DFT results

Task: estimate the PBEsol result for half-Heusler MgPdSb.
Answer: magnetization M 0.00 μB/atom

Q: What does a model fitted to full electron-phonon transport (PBEsol, on bands fitted to HSE06's) give for As<sub>3</sub>Ga<sub>4</sub>P (space group #215)?
A: The maximum n-type power factor (direction-averaged, from a model fitted to full matrix elements) is 21 μW/(cm K²).

Q: What does r2SCAN+U give for CeFO<sub>4</sub>V (space group #12)?
A: The volume is 15.5 Å3/atom.

Q: What does time-dependent r2SCAN give for La<sub>2</sub>LiO<sub>6</sub>Ru (space group #14)?
A: The energy loss at the strongest EEL peak by time-dependent density functional theory is 30.8 eV.